1. Zn$_{8}$SSe$_{7}$ [#156]: PBEsol energy of formation -0.67 eV/atom
2. Pd$_{2}$Rh$_{2}$SbAs [#99]: r2SCAN energy of formation -0.47 eV/atom
3. NbNiPd [Pmmn]: PBEsol energy of formation -0.33 eV/atom
4. InSbSe$_{2}$ [#123]: HSE06 energy of formation -0.23 eV/atom
5. Au$_{3}$ZrSr$_{2}$Sb$_{4}$ [#115]: MACE-MPA-0 (machine-learned potential) energy of formation -0.57 eV/atom
6. PbRbTe$_{2}$ [#140]: r2SCAN energy of formation -0.70 eV/atom
7. orthorhombic PbCsBr$_{3}$ [#62]: vdW-DF-cx (remark: doubtful: it includes the strain energy of another functional's geometry) energy of formation -1.67 eV/atom
8. InB$_{2}$Sb$_{3}$ [#44]: r2SCAN energy of formation 0.31 eV/atom
9. NbHf$_{3}$Se$_{7}$Te [#156]: rev-vdW-DF2 energy of formation -1.16 eV/atom
10. CsRb2Ag3As2 [R-3m]: vdW-DF-cx (remark: doubtful: it includes the strain energy of another functional's geometry) energy of formation -0.38 eV/atom
11. Al$_{2}$MgSiO$_{6}$ [#148]: r2SCAN+rVV10 energy of formation -3.14 eV/atom
12. In$_{2}$MgO$_{4}$ [#64]: SevenNet-0+D3(BJ) (machine-learned potential) energy of formation -1.88 eV/atom
13. Cd$_{6}$SSe$_{2}$Te$_{3}$ [#25]: N12 energy of formation -0.44 eV/atom
14. YAg$_{2}$AsO$_{4}$ [#10]: r2SCAN energy of formation -1.43 eV/atom
15. Sc5Ru4In [P4/mmm]: r2SCAN+SOC energy of formation -0.63 eV/atom
16. PbMn$_{2}$ [#189]: r2SCAN (remark: doubtful: it includes the strain energy of another functional's geometry) energy of formation 0.34 eV/atom
17. Fe$_{3}$U$_{2}$Si [#194]: HSE06 (remark: doubtful: it includes the strain energy of another functional's geometry) energy of formation 0.29 eV/atom
18. Hf$_{3}$Y$_{4}$Si$_{3}$O$_{18}$ [#8]: PBEsol energy of formation -3.30 eV/atom
19. TaTcIrAl [P42/mmc]: mBEEF (remark: doubtful: it includes the strain energy of another functional's geometry) energy of formation -0.78 eV/atom
20. TlSbF$_{6}$ [#166], started as R-3m: MS1 energy of formation -2.22 eV/atom
21. Mn2TiS4 [Cm]: PBEsol energy of formation -0.97 eV/atom
22. Cu$_{3}$Ni$_{2}$Ru [#6]: HSE06 (remark: doubtful: it includes the strain energy of another functional's geometry) energy of formation 0.19 eV/atom
23. Ti4N2O5 [I4cm]: MACE-MPA-0 (machine-learned potential) energy of formation -2.56 eV/atom
24. SnZr$_{3}$Si [#65]: HSE06 (remark: doubtful: it includes the strain energy of another functional's geometry) energy of formation -0.76 eV/atom
25. Fe$_{2}$Y$_{4}$In$_{3}$ [#10]: LDA (remark: doubtful: it includes the strain energy of another functional's geometry) energy of formation -0.35 eV/atom
26. Au$_{2}$CoIrSc$_{4}$ [#166]: MACE-MPA-0 (machine-learned potential) energy of formation -0.69 eV/atom
27. V$_{2}$CrBaO$_{8}$ [#164]: PBEsol energy of formation -2.41 eV/atom
28. NiCaGe$_{2}$ [#63]: MACE-MPA-0 (machine-learned potential) energy of formation -0.55 eV/atom
29. HgCaAs [#12]: OFR2 energy of formation -0.72 eV/atom
30. C4H4I2ZnN2 [C2/c]: rVV10 energy of formation -0.19 eV/atom
31. RuTiPb$_{2}$O$_{6}$ [#123]: PBEsol (remark: doubtful) energy of formation -1.73 eV/atom
32. La2Co2ZnCd [P-3m1]: PBEsol energy of formation -0.01 eV/atom